First-principles data

| Formula | Case | Theory | Remark | Result |
|---|---|---|---|---|
| aqueous reaction with reactants H2O and Si(OH)(GeH3)2(SiH3) and products Si(OH)2(GeH3)(SiH3) and GeH4 | undissociated solutes at 1 mol L⁻¹ in pure water, no explicit solvent molecules | DLPNO-CCSD(T)/CBS//B3LYP-D4 plus ωB97M-V/SMD solvation | checked against only a few measurements | change in Gibbs energy on reaction at 25 °C -79.4 kJ mol⁻¹ |
| aqueous reaction Si(CH3)2(OSiH3)(C(CH3)3) + H3PO4 → Si(CH3)2(C(CH3)3)(OP(O)(OH)2) + SiH3(OH) | undissociated solutes at 1 mol L⁻¹ in pure water, no explicit solvent molecules | ωB97M-V/SMD//B3LYP-D4 | checked against only a few measurements | change in Gibbs energy on reaction at 25 °C -1.8 kJ mol⁻¹; electronic reaction energy -7.5 kJ mol⁻¹ |